According to r²SCAN, SrAlGaGe2O8 (P3) has an electron effective mass of 0.43 m_e.
According to HSE, Ga5InSb6 (P3m1, #156) has an electron effective mass of 0.03 m_e.
At the rVV10 level, AuC2N3 (Cmcm, #63) shows an electron effective mass of 0.28 m_e.
At the GGA-PBEsol level, CuFeBa4O6 (C2/m, #12) (remark: doubtful: two programs disagree under PBEsol) shows an electron effective mass of 4.38 m_e.
At the r²SCAN+D3(BJ) level, PoGa2S4 (I4/m) shows an electron effective mass of 0.37 m_e.
At the vdW-DF2 level, HfCaK2S4 (P2/m, #10) shows an electron effective mass of 0.63 m_e.
According to LDA, Rb3VSe4 (I-43m) has an electron effective mass of 0.96 m_e.
At the r²SCAN level, Ga2CaP2O7 (R32, #155) shows an electron effective mass of 1.10 m_e.